Compound & System & Functional & Mean bond distance of the stretching bonds [Å] & Axial component of the bond's Cartesian interatomic force constant [eV/Å²] & Hydrogen-bonding distance r(H···O) [Å] \\
\hline
(101) surface of α-cristobalite SiO$_{2}$ with 4.9 Q³ silanols/nm² & band of the O-H stretch of weakly hydrogen-bonded OH bonded to Si (the higher in wavenumber of 2 such; one mode per cell) at the reacting site before the step Hf-O-H* + AlMe3 → Hf-O-AlMe2* + CH4 (earlier: HfCl4 binds at O-H and loses Cl as HCl, then H2O replaces the grafted group's Cl with OH, releasing HCl (three times)), supercell cross-section 1.6 nm² & r2SCAN+rVV10 & 0.964 & 49.1 & 2.57 \\